First-principles data

At the r2SCAN level, the V_W–He complex in WSi2 (No. 139) (helium with 10 Si and 4 W in its coordination shell) shows a He Bader charge of -0.11 e and a volume of the He atom's Bader basin of 4.9 Å3.

At the r2SCAN level, an added helium atom in amorphous Ti35Al15N50 (in one cell, at the highest saddle of the easiest endless path, with nearby atoms Ti 1.81, Ti 1.93, N 2.02, N 2.08 Å away) (remark: a learned potential made the glass) shows a q_Bader(He) of -0.08 e, an approximate partial atomic volume of helium of 6.7 Å3, a He-induced change in total cell magnetization of 0.03 μB and a maximum host-atom displacement (N atom) of 0.31 Å.

According to r²SCAN+rVV10, one He atom in SnO2 with an amorphous structure (at one cell's bottleneck, in a ring of 5 Sn and 5 O atoms, centred 1.44 Å from the nearest atom of the undisturbed glass, closest contact He to O 1.98 Å, at the transition state) (remark: a learned potential made the glass) has a q_Bader(He) of -0.04 e, a maximum host-atom displacement of 0.67 Å and a ΔE_strain of the amorphous host of 0.74 eV.